crystal  system  theory  remark  result
dissociation of adsorbed CH$_{3}$N into adsorbed CH$_{3}$ and N on Mo(110)  -  harmonic transition-state theory on RPBE//rev-vdW-DF2  -  log10 of the rate constant of the forward reaction in s⁻¹ at 200 °C -2.9; log10 of the rate constant of the forward reaction in s⁻¹ at 300 °C 0.0; log10 of the rate constant of the forward reaction in s⁻¹ at 400 °C 2.0; lg(k$_{rev}$/s⁻¹) at 300 °C, site-normalised, unit coverages -3.7
CH$_{3}$CH$_{2}$CH$_{3}$* dissociation to CH$_{3}$CH$_{2}$CH$_{2}$* + H* on the RhAl(110) surface exposing both Al and Rh  -  harmonic transition-state theory on RPBE//rev-vdW-DF2  the reactant is unbound in this method, so this means little  log10 of the rate constant of the forward reaction in s⁻¹ at 200 °C 2.0; log10 of the rate constant of the forward reaction in s⁻¹ at 300 °C 3.8; log10 of the rate constant of the forward reaction in s⁻¹ at 400 °C 5.0
elementary step SiClCH2CHCH2* + * → CH2CHCH2* + SiCl* on Si-terminated CoSi2(111)  -  harmonic transition-state theory on r2SCAN+rVV10//rev-vdW-DF2  the same calculation in rev-vdW-DF2 missed its lab check on barriers  log10 of the rate constant of the forward reaction in s⁻¹ at 200 °C 0.8; log10 of the rate constant of the forward reaction in s⁻¹ at 300 °C 3.2; log10 of the rate constant of the forward reaction in s⁻¹ at 400 °C 4.9; lg(k$_{rev}$/s⁻¹) at 300 °C, site-normalised, unit coverages 1.3
reaction Ta((CH3)3CN)(N(CH3)2)2* → Ta(N(CH3)2)2* + (CH3)3CN* on Si-terminated TaSi2(10-12)  -  harmonic transition-state theory on optB88-vdW//rev-vdW-DF2  the same calculation in rev-vdW-DF2 missed its lab check on barriers  log10 of the rate constant of the forward reaction in s⁻¹ at 200 °C -1.5; log10 of the rate constant of the forward reaction in s⁻¹ at 300 °C 1.0; log10 of the rate constant of the forward reaction in s⁻¹ at 400 °C 2.8; lg(k$_{rev}$/s⁻¹) at 300 °C, site-normalised, unit coverages -1.6
splitting of chemisorbed Ta(CH$_{3}$) into adsorbed Ta(CH$_{2}$) and a hydrogen adatom on Al-terminated Al$_{3}$Ta(110)  -  harmonic transition-state theory on rev-vdW-DF2  this method missed its lab check on barriers; the barrier may be too low, as DFT didn't follow the whole path  log10 of the rate constant of the forward reaction in s⁻¹ at 200 °C 6.3; log10 of the rate constant of the forward reaction in s⁻¹ at 300 °C 7.4; log10 of the rate constant of the forward reaction in s⁻¹ at 400 °C 8.1; lg(k$_{rev}$/s⁻¹) at 300 °C, site-normalised, unit coverages 10.0
CH$_{3}$NC(CH$_{3}$)NC* dissociation to CH$_{2}$NC(CH$_{3}$)NC* + H* on the CoSi(100) surface exposing both Co and Si  -  harmonic transition-state theory on rev-vdW-DF2  this method missed its lab check on barriers  log10 of the rate constant of the forward reaction in s⁻¹ at 200 °C 6.1; log10 of the rate constant of the forward reaction in s⁻¹ at 300 °C 7.1; log10 of the rate constant of the forward reaction in s⁻¹ at 400 °C 7.8; lg(k$_{rev}$/s⁻¹) at 300 °C, site-normalised, unit coverages 9.2
dissociation of adsorbed AlCl$_{2}$ into adsorbed AlCl and Cl on Ru(0001)  -  harmonic transition-state theory on RPBE//rev-vdW-DF2  -  log10 of the rate constant of the forward reaction in s⁻¹ at 200 °C 11.5; log10 of the rate constant of the forward reaction in s⁻¹ at 300 °C 11.7; log10 of the rate constant of the forward reaction in s⁻¹ at 400 °C 11.8; lg(k$_{rev}$/s⁻¹) at 300 °C, site-normalised, unit coverages 9.0
dissociation of adsorbed NHNH into adsorbed NHN and H on Pt(111)  -  harmonic transition-state theory on rev-vdW-DF2  this method missed its lab check on barriers  log10 of the rate constant of the forward reaction in s⁻¹ at 200 °C 7.1; log10 of the rate constant of the forward reaction in s⁻¹ at 300 °C 8.2; log10 of the rate constant of the forward reaction in s⁻¹ at 400 °C 9.0; lg(k$_{rev}$/s⁻¹) at 300 °C, site-normalised, unit coverages 4.6; reactive sticking coefficient at 300 °C (log10) 0.0
reaction TiBr4* + Si* → TiBr3* + SiBr* on Si-terminated TiSi(210) (axes b < c < a)  -  harmonic transition-state theory on optB88-vdW//rev-vdW-DF2  the same calculation in rev-vdW-DF2 missed its lab check on barriers  log₁₀(k$_{1}$/s⁻¹), forward step, per site with θ = 1 for each adsorbed reactant, T = 200 °C 6.3; log₁₀(k$_{1}$/s⁻¹), forward step, per site with θ = 1 for each adsorbed reactant, T = 300 °C 7.3; log₁₀(k$_{1}$/s⁻¹), forward step, per site with θ = 1 for each adsorbed reactant, T = 400 °C 8.0; lg(k$_{rev}$/s⁻¹) at 300 °C, site-normalised, unit coverages 6.6
the reaction NH* → H* + N* on Si-terminated tetragonal WSi2(112)  -  harmonic transition-state theory on RPBE//rev-vdW-DF2  the surface itself rearranges  log10 of the rate constant of the forward reaction in s⁻¹ at 200 °C 1.4; log10 of the rate constant of the forward reaction in s⁻¹ at 300 °C 3.5; log10 of the rate constant of the forward reaction in s⁻¹ at 400 °C 4.9; lg(k$_{rev}$/s⁻¹) at 300 °C, site-normalised, unit coverages 0.9
reaction AlH(acac)* → Al(acac)* + H* on Al-terminated θ-CuAl2(001)  acac: acetylacetonate  harmonic transition-state theory on rev-vdW-DF2  this method missed its lab check on barriers; the surface itself rearranges  log10 of the rate constant of the forward reaction in s⁻¹ at 200 °C 3.1; log10 of the rate constant of the forward reaction in s⁻¹ at 300 °C 4.9; log10 of the rate constant of the forward reaction in s⁻¹ at 400 °C 6.2; lg(k$_{rev}$/s⁻¹) at 300 °C, site-normalised, unit coverages 10.3
Co(CH$_{2}$CHCH$_{2}$)* dissociation to Co(CH$_{2}$CHCH)* + H* on the CoAl(110) surface exposing both Al and Co  -  harmonic transition-state theory on rev-vdW-DF2  this method missed its lab check on barriers; the program warned about an electronic state  log10 of the rate constant of the forward reaction in s⁻¹ at 200 °C 9.5; log10 of the rate constant of the forward reaction in s⁻¹ at 300 °C 10.0; log10 of the rate constant of the forward reaction in s⁻¹ at 400 °C 10.4
Ti(NH$_{3}$)Cl$_{3}$* dissociation to Ti(NH$_{2}$)Cl$_{3}$* + H* on the TiN(100) surface exposing both N and Ti  -  harmonic transition-state theory on r2SCAN+rVV10//rev-vdW-DF2  the same calculation in rev-vdW-DF2 missed its lab check on barriers  log10 of the rate constant of the forward reaction in s⁻¹ at 200 °C 8.4; log10 of the rate constant of the forward reaction in s⁻¹ at 300 °C 9.0; log10 of the rate constant of the forward reaction in s⁻¹ at 400 °C 9.4; lg(k$_{rev}$/s⁻¹) at 300 °C, site-normalised, unit coverages 1.0
AlH$_{3}$(N(CH$_{3}$)$_{3}$)* → AlH$_{2}$(N(CH$_{3}$)$_{3}$)* + H* on Al-terminated RuAl(100)  -  harmonic transition-state theory on optB88-vdW//rev-vdW-DF2  the same calculation in rev-vdW-DF2 missed its lab check on barriers  log10 of the rate constant of the forward reaction in s⁻¹ at 200 °C 4.7; log10 of the rate constant of the forward reaction in s⁻¹ at 300 °C 6.3; log10 of the rate constant of the forward reaction in s⁻¹ at 400 °C 7.3; lg(k$_{rev}$/s⁻¹) at 300 °C, site-normalised, unit coverages 11.0; reactive sticking coefficient at 300 °C (log10) 0.0
the reaction CHCHCH2O* + O* → CCHCH2O* + OH* on Co(0001)  -  harmonic transition-state theory on RPBE//rev-vdW-DF2  -  log₁₀(k$_{1}$/s⁻¹), forward step, per site with θ = 1 for each adsorbed reactant, T = 200 °C 3.8; log₁₀(k$_{1}$/s⁻¹), forward step, per site with θ = 1 for each adsorbed reactant, T = 300 °C 5.4; log₁₀(k$_{1}$/s⁻¹), forward step, per site with θ = 1 for each adsorbed reactant, T = 400 °C 6.6; lg(k$_{rev}$/s⁻¹) at 300 °C, site-normalised, unit coverages 5.5
reaction Ti(CH3NCH2)(N(CH3)2)Cl2* → Ti(N(CH3)2)Cl2* + CH3NCH2* on Si-terminated C54-TiSi2(111)  -  harmonic transition-state theory on RPBE//rev-vdW-DF2  only an estimate, as no saddle converged  log10 of the rate constant of the forward reaction in s⁻¹ at 200 °C 7.2; log10 of the rate constant of the forward reaction in s⁻¹ at 300 °C 8.3; log10 of the rate constant of the forward reaction in s⁻¹ at 400 °C 9.1; lg(k$_{rev}$/s⁻¹) at 300 °C, site-normalised, unit coverages 0.8
reaction Al(N(CH3)3)* → Al* + N(CH3)3* on Al-terminated γ-TiAl(110)  -  harmonic transition-state theory on RPBE//rev-vdW-DF2  may include the slab's own magnetism  log10 of the rate constant of the forward reaction in s⁻¹ at 200 °C 6.7; log10 of the rate constant of the forward reaction in s⁻¹ at 300 °C 7.8; log10 of the rate constant of the forward reaction in s⁻¹ at 400 °C 8.7; lg(k$_{rev}$/s⁻¹) at 300 °C, site-normalised, unit coverages 10.3
Al(CH$_{3}$)F$_{2}$* → AlF$_{2}$* + CH$_{3}$* on Rh(211)  -  harmonic transition-state theory on optB88-vdW//rev-vdW-DF2  the same calculation in rev-vdW-DF2 missed its lab check on barriers  log10 of the rate constant of the forward reaction in s⁻¹ at 200 °C 12.4; log10 of the rate constant of the forward reaction in s⁻¹ at 300 °C 12.4; log10 of the rate constant of the forward reaction in s⁻¹ at 400 °C 12.4; lg(k$_{rev}$/s⁻¹) at 300 °C, site-normalised, unit coverages 7.8; reactive sticking coefficient at 300 °C (log10) 0.0
CH$_{2}$C(CH)NC(CH$_{3}$)NC(CH$_{2}$)CH$_{2}$ dissociation into CH$_{2}$C(CH$_{2}$)NC(CH$_{3}$)NCCH$_{2}$ and CH on the Ni-terminated (100) surface of δ-Ni$_{2}$Si (lattice axes b < a < c)  -  harmonic transition-state theory on r2SCAN+rVV10//rev-vdW-DF2  the same calculation in rev-vdW-DF2 missed its lab check on barriers  log10 of the rate constant of the forward reaction in s⁻¹ at 200 °C -1.9; log10 of the rate constant of the forward reaction in s⁻¹ at 300 °C 0.8; log10 of the rate constant of the forward reaction in s⁻¹ at 400 °C 2.7; lg(k$_{rev}$/s⁻¹) at 300 °C, site-normalised, unit coverages 7.2
surface reaction Ir(CH$_{2}$CHCH$_{2}$)(CO)$_{3}$(ads) + O(ads) → Ir(CH$_{2}$CHCH)(CO)$_{3}$(ads) + OH(ads) on Ir(211)  -  harmonic transition-state theory on optB88-vdW//rev-vdW-DF2  the same calculation in rev-vdW-DF2 missed its lab check on barriers; the barrier may be far too high, as the path may not begin at the reactant's lowest pose; further bonds break past the saddle  log₁₀(k$_{1}$/s⁻¹), forward step, per site with θ = 1 for each adsorbed reactant, T = 200 °C -6.5; log₁₀(k$_{1}$/s⁻¹), forward step, per site with θ = 1 for each adsorbed reactant, T = 300 °C -3.1; log₁₀(k$_{1}$/s⁻¹), forward step, per site with θ = 1 for each adsorbed reactant, T = 400 °C -0.7; lg(k$_{rev}$/s⁻¹) at 300 °C, site-normalised, unit coverages -9.8
BF* → B* + F* on W(110)  -  harmonic transition-state theory on optB88-vdW//rev-vdW-DF2  the same calculation in rev-vdW-DF2 missed its lab check on barriers  log10 of the rate constant of the forward reaction in s⁻¹ at 200 °C -1.9; log10 of the rate constant of the forward reaction in s⁻¹ at 300 °C 0.6; log10 of the rate constant of the forward reaction in s⁻¹ at 400 °C 2.3; lg(k$_{rev}$/s⁻¹) at 300 °C, site-normalised, unit coverages 4.5
dissociation of adsorbed CH$_{3}$C(N)NCHO into adsorbed CH$_{3}$C(N)NCO and H on Cu(111)  -  harmonic transition-state theory on rev-vdW-DF2  this method missed its lab check on barriers  log10 of the rate constant of the forward reaction in s⁻¹ at 200 °C 4.0; log10 of the rate constant of the forward reaction in s⁻¹ at 300 °C 5.8; log10 of the rate constant of the forward reaction in s⁻¹ at 400 °C 7.1; lg(k$_{rev}$/s⁻¹) at 300 °C, site-normalised, unit coverages 7.8
reaction Rh(Me-amd)(CO)2* → Rh(Me-amd)(CO)* + CO* on Si-terminated MnP-type RhSi(011) (axes b < a < c)  Me-amd: N,N'-dimethylacetamidinate  harmonic transition-state theory on r2SCAN+rVV10//rev-vdW-DF2  the same calculation in rev-vdW-DF2 missed its lab check on barriers; the saddle has no imaginary mode on a rigid slab  log10 of the rate constant of the forward reaction in s⁻¹ at 200 °C 3.6; log10 of the rate constant of the forward reaction in s⁻¹ at 300 °C 5.2; log10 of the rate constant of the forward reaction in s⁻¹ at 400 °C 6.4; lg(k$_{rev}$/s⁻¹) at 300 °C, site-normalised, unit coverages 4.0; reactive sticking coefficient at 300 °C (log10) 0.0
splitting of chemisorbed AlClI$_{2}$ into adsorbed AlClI and an iodine adatom on Al-terminated Al$_{3}$Ti(110)  -  harmonic transition-state theory on RPBE//rev-vdW-DF2  -  log10 of the rate constant of the forward reaction in s⁻¹ at 200 °C 11.9; log10 of the rate constant of the forward reaction in s⁻¹ at 300 °C 12.0; log10 of the rate constant of the forward reaction in s⁻¹ at 400 °C 12.1; lg(k$_{rev}$/s⁻¹) at 300 °C, site-normalised, unit coverages 11.0; reactive sticking coefficient at 300 °C (log10) 0.0
the reaction Ir(cyclo[CCHCHCHCH])(C2H4)2* → Ir(C2H4)2* + cyclo[CCHCHCHCH]* on Si-terminated IrSi(011) (axes b < a < c)  -  harmonic transition-state theory on r2SCAN+rVV10//rev-vdW-DF2  the same calculation in rev-vdW-DF2 missed its lab check on barriers  log10 of the rate constant of the forward reaction in s⁻¹ at 200 °C 3.6; log10 of the rate constant of the forward reaction in s⁻¹ at 300 °C 5.3; log10 of the rate constant of the forward reaction in s⁻¹ at 400 °C 6.5; lg(k$_{rev}$/s⁻¹) at 300 °C, site-normalised, unit coverages 1.0
AlH$_{3}$* dissociation to AlH$_{2}$* + H* on the IrAl(110) surface exposing both Al and Ir  -  harmonic transition-state theory on optB88-vdW//rev-vdW-DF2  the same calculation in rev-vdW-DF2 missed its lab check on barriers; a bond is so stretched that an adsorbate may be little more than its pieces  log10 of the rate constant of the forward reaction in s⁻¹ at 200 °C 12.1; log10 of the rate constant of the forward reaction in s⁻¹ at 300 °C 12.3; log10 of the rate constant of the forward reaction in s⁻¹ at 400 °C 12.5; lg(k$_{rev}$/s⁻¹) at 300 °C, site-normalised, unit coverages 9.8
splitting of chemisorbed SiH$_{4}$ into adsorbed SiH$_{3}$ and a hydrogen adatom on Si-terminated Mo$_{5}$Si$_{3}$(110)  -  harmonic transition-state theory on optB88-vdW//rev-vdW-DF2  the same calculation in rev-vdW-DF2 missed its lab check on barriers; it probably has a faster way to split; only an estimate, as no saddle converged  log10 of the rate constant of the forward reaction in s⁻¹ at 200 °C 11.4; log10 of the rate constant of the forward reaction in s⁻¹ at 300 °C 11.7; log10 of the rate constant of the forward reaction in s⁻¹ at 400 °C 11.9; lg(k$_{rev}$/s⁻¹) at 300 °C, site-normalised, unit coverages 5.0; reactive sticking coefficient at 300 °C (log10) 0.0
the reaction CH3CH2CH2* → CH3CH2CH* + H* on Si-terminated tetragonal MoSi2(112)  -  harmonic transition-state theory on optB88-vdW//rev-vdW-DF2  the same calculation in rev-vdW-DF2 missed its lab check on barriers; the barrier may be too low, as DFT didn't follow the whole path  log10 of the rate constant of the forward reaction in s⁻¹ at 200 °C -1.9; log10 of the rate constant of the forward reaction in s⁻¹ at 300 °C 0.7; log10 of the rate constant of the forward reaction in s⁻¹ at 400 °C 2.5; lg(k$_{rev}$/s⁻¹) at 300 °C, site-normalised, unit coverages 3.6
Ta(NH$_{3}$)Cl* → TaCl* + NH$_{3}$* on TaN(10$\bar{1}$1) (ε phase, N-term.)  -  harmonic transition-state theory on rev-vdW-DF2  this method missed its lab check on barriers  log10 of the rate constant of the forward reaction in s⁻¹ at 200 °C 7.1; log10 of the rate constant of the forward reaction in s⁻¹ at 300 °C 8.0; log10 of the rate constant of the forward reaction in s⁻¹ at 400 °C 8.7; lg(k$_{rev}$/s⁻¹) at 300 °C, site-normalised, unit coverages 4.5
the reaction Hf(NH)Br* → HfNBr* + H* on Hf/N-terminated HfN(100)  -  harmonic transition-state theory on RPBE//rev-vdW-DF2  the program warned about an electronic state; the barrier may be too low, as DFT didn't follow the whole path  log10 of the rate constant of the forward reaction in s⁻¹ at 200 °C 1.8; log10 of the rate constant of the forward reaction in s⁻¹ at 300 °C 3.7; log10 of the rate constant of the forward reaction in s⁻¹ at 400 °C 5.1; lg(k$_{rev}$/s⁻¹) at 300 °C, site-normalised, unit coverages 6.0
MoO(NH$_{2}$)Cl$_{4}$* → MoO(NH)Cl$_{4}$* + H* on the Mo/N-terminated β-Mo$_{2}$N(001) surface  -  harmonic transition-state theory on RPBE//rev-vdW-DF2  -  log10 of the rate constant of the forward reaction in s⁻¹ at 200 °C 0.9; log10 of the rate constant of the forward reaction in s⁻¹ at 300 °C 3.0; log10 of the rate constant of the forward reaction in s⁻¹ at 400 °C 4.5; lg(k$_{rev}$/s⁻¹) at 300 °C, site-normalised, unit coverages 3.1